Calculated properties

Hf₄Rh₃B₃ (space group No. 221)
functional: r²SCAN
theoretical band gap: 0.00 eV

CsCl-type LaIn(100) surface (space group No. 221)
functional: r²SCAN
surface energy: 1.11 J/m2

SnMo₄S₈ (space group No. 216)
functional: r²SCAN
net moment: 0.00 μB/atom

Li₃V₂B₆ (space group No. 187)
functional: r²SCAN
shear modulus: 54 GPa
Young's modulus: 133 GPa

BaMgS₂ (space group No. 19)
functional: HSE
theoretical band gap: 4.24 eV

ZrB₆ (space group No. 221)
functional: r²SCAN
volume: 9.6 Å³/atom

LaMnZnGe2 (space group I-4m2)
functional: r²SCAN
theoretical band gap: 0.00 eV

Ca₂MnNiSi₂ (space group No. 129)
functional: r²SCAN
volume: 19.5 Å³/atom